## GaN(0001) with 0.75 ML Cl (relative to top-layer Ga), ligand transfer Cl* + Hacac → acac* + HCl, which hands acac to a top Ga atom (originally bonded to 3 N and 2 Cl), 1.05 nm² surface cell
transition-state theory on ωB97M-V//r2SCAN+rVV10 results
remark: r2SCAN+rVV10 missed its lab check on barriers; a higher saddle may lie on the way; other bonds change too; the polar slab has an unscreened field
log10 of the first-order rate constant in s⁻¹ for reaction of the adsorbed reactant at 150 °C: 4.6
log10 of the first-order rate constant in s⁻¹ for reaction of the adsorbed reactant at 250 °C: 6.1
log10 of the first-order rate constant in s⁻¹ for reaction of the adsorbed reactant at 350 °C: 7.0

## α-cristobalite SiO2(101) surface with 4.9 single silanol groups/nm², reaction O-InMe2* + MeNH2 → O-InMe(NHMe)* + CH4 (co-reactant's ligand exchange; following O-H* + InMe3 → O-InMe2* + CH4; the grafted In is bonded to one O and one OH of the surface), 1.63 nm² supercell
transition-state theory on rev-vdW-DF2//r2SCAN+rVV10 results
remark: r2SCAN+rVV10 missed its lab check on barriers
log10 of the first-order rate constant in s⁻¹ for barrier crossing from the adsorbed state at 100 °C: -1.7
log10 of the first-order rate constant in s⁻¹ for barrier crossing from the adsorbed state at 200 °C: 1.3
log10 of the first-order rate constant in s⁻¹ for barrier crossing from the adsorbed state at 300 °C: 3.2
log10 of the first-order rate constant in s⁻¹ for barrier crossing from the adsorbed state at 400 °C: 4.6

## unpassivated Cu(111) surface, reaction C5H5* + H* → CpH (ligand's removal by adsorbed hydrogen; following CpH → C5H5* + H*), 0.88 nm² surface cell
transition-state theory on RPBE//r2SCAN+rVV10 results
remark: not checked against measurements
log10 of k in 1/s for the activated step at a temperature of 100 °C: -0.6
log10 of k in 1/s for the activated step at a temperature of 200 °C: 2.3
log10 of k in 1/s for the activated step at a temperature of 300 °C: 4.1
log10 of k in 1/s for the activated step at a temperature of 400 °C: 5.4

## hydroxylated α-Al2O3(0001) with 15.3 bridging OH/nm², reaction O-AlH2(NEtMe2)* + H2O → O-AlH(OH)(NEtMe2)* + H2 (co-reactant's ligand exchange; following O-H* + AlH3(NEtMe2) → O-AlH2(NEtMe2)* + H2; the grafted Al is bonded to one O and one OH of the surface), 1.37 nm² surface cell
transition-state theory on r2SCAN+rVV10 results
remark: this method missed its lab check on barriers; other bonds change too
log₁₀ of the first-order rate constant for reaction from the adsorbed state, in s⁻¹, at 400 °C: 9.4